Calculated properties

HNMe2 adsorbed on bare α-quartz SiO2(0001), closed by siloxane bridges, intact molecule, surface coverage 0.70 nm^-2 | r2SCAN+rVV10 (remark: not checked against measurements) | adsorption energy, defined as E(adsorbate/surface) − E(surface) − E(free adsorbate): -0.31 eV
iPrOH adsorbed on Si(100)-(2×1), with one NH2 and one H on each dimer, and every NH2 on the same side of the row, intact molecule, surface coverage 0.85 nm^-2 | RPBE-D3//r2SCAN+rVV10 (remark: not checked against measurements) | adsorption energy, defined as E(adsorbate/surface) − E(surface) − E(free adsorbate): -0.61 eV
ZnEt2 adsorbed on amorphous Al2O3 with 7.2 OH per nm², intact molecule, surface coverage 0.45 nm^-2 | rev-vdW-DF2//r2SCAN+rVV10 (remark: not checked against measurements; one small patch, and a learned potential made the glass; the surface is metastable, as it has a lower form; at best metastable, as a reacted form is lower in r2SCAN+rVV10) | adsorption energy, defined as E(adsorbate/surface) − E(surface) − E(free adsorbate): -0.81 eV
adsorbed COS on a bare monoclinic HfO2 (-111) surface, intact molecule, surface coverage 0.76 nm^-2 | rev-vdW-DF2//r2SCAN+rVV10 (remark: not checked against measurements) | adsorption energy, defined as E(adsorbate/surface) − E(surface) − E(free adsorbate): -1.11 eV